crystal  symmetry  case  functional  density of states within about 0.4 eV of the Fermi level [states/eV per atom]
Ir₃Ba₂O₉  I23  strontium-for-barium substitution (Sr_Ba), 1 of 4 replaced  DFT-HSE06  0.332